Calculated properties

WSi2 (I4/mmm), C11b structure, uniaxial tension along [110], all other stress components relaxed by r²SCAN → separation of the tungsten–silicon neighbours most extended by the load at 0% applied tensile strain 2.610 Å, separation of the tungsten–silicon neighbours most extended by the load at 1% applied tensile strain 2.629 Å, separation of the tungsten–silicon neighbours most extended by the load at 2.5% applied tensile strain 2.657 Å, separation of the tungsten–silicon neighbours most extended by the load at 5% applied tensile strain 2.705 Å, separation of the tungsten–silicon neighbours most extended by the load at 7.5% applied tensile strain 2.754 Å, separation of the tungsten–silicon neighbours most extended by the load at 10% applied tensile strain 2.803 Å